Cu2MnSnS4 (space group Fmm2) | r2SCAN | polycrystalline transverse sound velocity 2.409 km s⁻¹ | elastic Debye temperature θ_D 295.3 K
B3AlN4 (space group Amm2) | r2SCAN | polycrystalline transverse sound velocity 8.121 km s⁻¹ | elastic Debye temperature θ_D 1394 K
Sn3HfO8 (space group C222), using the Sn3GeO8 cell parameters | HSE06 | polycrystalline transverse sound velocity 2.502 km s⁻¹ | elastic Debye temperature θ_D 361.9 K
W2MoCrN4 (space group P-62m) | PET-OMat-S (machine-learned potential) | polycrystalline transverse sound velocity 3.965 km s⁻¹ | elastic Debye temperature θ_D 615.8 K
Mg2HfZrN4 (space group P2/m) | HISS+SOC | polycrystalline transverse sound velocity 4.588 km s⁻¹ | elastic Debye temperature θ_D 674.6 K
Cu3AsSeS3 (space group Aem2) | MACE-MPA-0 (machine-learned potential) | polycrystalline transverse sound velocity 2.136 km s⁻¹ | elastic Debye temperature θ_D 265.6 K
Ta8Ni3Pt (space group Ibam) | PET-OMat-S (machine-learned potential) | polycrystalline transverse sound velocity 2.260 km s⁻¹ | elastic Debye temperature θ_D 298.4 K
MnFeCoNi5 (space group Amm2) | r2SCAN | polycrystalline transverse sound velocity 3.166 km s⁻¹ | elastic Debye temperature θ_D 472.9 K
CoNi2Al3 (space group P4/mmm), using the CoNi2Ga3 cell parameters | r2SCAN | polycrystalline transverse sound velocity 3.976 km s⁻¹ | elastic Debye temperature θ_D 578.3 K
Ru2CoPt4Al (space group P4/mmm) | PBEsol (remark: not the ground state) | polycrystalline transverse sound velocity 2.775 km s⁻¹ | elastic Debye temperature θ_D 383.9 K
Cu2ZnGaTe4 (space group Aem2) | MACE-MPA-0 (machine-learned potential) | polycrystalline transverse sound velocity 1.774 km s⁻¹ | elastic Debye temperature θ_D 194.4 K
Nb3Mn5Co3Zn (space group P3m1) | r2SCAN (remark: doubtful) | polycrystalline transverse sound velocity 2.621 km s⁻¹ | elastic Debye temperature θ_D 367.5 K